CH2C(O)CHC(CH2)O* + O* → CH2C(O)CHC(CH)O* + OH* on Ir(100) / r²SCAN+rVV10//rev-vdW-DF2 (remark: the same calculation in rev-vdW-DF2 missed its lab check) / activation energy relative to the separately adsorbed reactants 1.20 eV